Calculated properties

formula  space group  method  result  observed
ZnTe  F-43m  DD-RSH-CAM with spin-orbit coupling  computed energy gap 2.50 eV  band gap 2.26 eV (bulk)
Tl2Ag3InTe4  P42/mcm  r2SCAN+rVV10  magnetic moment 0.00 μB/atom  -
Cu$_{2}$Cd$_{3}$Se$_{4}$  P$\bar{4}$m2  r2SCAN+rVV10  crystal density 5.96 g/cm3; E$_{compound}$ − E$_{competing}$ phases 87 meV per atom; E$_{coh}$ 3.01 eV atom⁻¹  -
Rb$_{2}$PdC$_{2}$  P$\bar{3}$m1  r²SCAN  enthalpy of formation -0.04 eV atom⁻¹  -